Calculated properties

Q: What does HSE06 hybrid DFT give for Ag16Hg8Sn7MoSe32 (Cm)?
A: The theoretical E_g is 0.31 eV.

Task: estimate the HSE06 hybrid DFT result for InGeS₃ (P3̄1m, trigonal).
Answer: theoretical E_g 2.02 eV

Q: What does r2SCAN meta-GGA give for Ba2YMoO6 (Fm-3m)?
A: The largest local moment is 0.52 μ_B, the magnetisation μ_0M is 0.08 T, the magnitude of the spin polarisation P at the Fermi energy is 100 % and the energy of the lowest non-ferromagnetic order relative to the ferromagnetic state is 25 meV per magnetic atom.

Task: estimate the r2SCAN+rVV10 result for half-Heusler TiIrSn.
Answer: bulk elastic modulus 162 GPa

Q: What does GGA-PBEsol give for Ni₁₆Ti₇SbO₃₂ (P4̄3m, cubic)?
A: The largest local moment is 1.47 μ_B, the magnetisation μ_0M is 0.00 T and the energy of the lowest non-ferromagnetic order relative to the ferromagnetic state is -12 meV per magnetic atom.

Q: What does r2SCAN meta-GGA give for the (1 0 1) Zr₃P surface (P4₂/n, tetragonal)?
A: The surface energy is 1.88 J/m².

Task: estimate the DD-r2SCANH with spin-orbit coupling result for NaInSnSe₄ (I4̄, tetragonal).
Answer: theoretical E_g 2.90 eV

Task: estimate the r2SCAN meta-GGA result for HoNi₂Al₅ (Immm, orthorhombic).
Answer: density 5.41 g/cm^3, E_compound − E_competing phases 17 meV per atom and density of states at the Fermi level 0.28 per eV per atom

Task: estimate the GGA-PBEsol result for LaPd2Ga3 (P6/mmm).
Answer: net magnetic moment μ 0.00 μ_B/atom

Task: estimate the r2SCAN+rVV10 result for the (1 3 0) Mg₂ZnO₃ surface (Immm, orthorhombic).
Answer: ionization potential (IP) 5.04 eV

Q: What does r2SCAN+U, scaled to measurement give for Mg(OH)F (Pnma)?
A: The Mn²⁺ luminescence energy from r2SCAN+U is 1.81 eV.

Task: estimate the r2SCAN, against HSE06's band edges result for Cr on Ga's site in HgGa4P4Se (R3m).
Answer: donor energy level below the bottom of the conduction band 1.45 eV, acceptor CTL w.r.t. VBM 0.82 eV and deepest defect level measured from the nearest band edge 0.81 eV

Task: estimate the the study of adsorption in HSE06+D4 (starting from r2SCAN's structures) result for the (0 0 1) Ta₅Nb₂W₅ surface (C2/m, monoclinic) (remark: on one of two sides that nearly tie).
Answer: O* adsorption energy ΔE_ads (hybrid DFT, HSE06+D4) -2.31 eV

Task: estimate the r2SCAN meta-GGA result for Bi2O2(SO4) (C2/c).
Answer: net magnetic moment μ 0.00 μ_B/atom

Q: What does r2SCAN+U give for MgNiSiO₄ olivine?
A: The theoretical smallest direct band-gap energy E_g,dir is 4.47 eV.

Task: estimate the r2SCAN meta-GGA result for Mg3Rh4Al (P4/mmm).
Answer: elongation ratio of the Wulff shape 1, equilibrium morphology flatness 1.03, mean surface energy of the equilibrium morphology 1.89 J/m², formation energy of a 5 nm nanoparticle -0.461 eV/atom and sphericity of the Wulff shape 0.95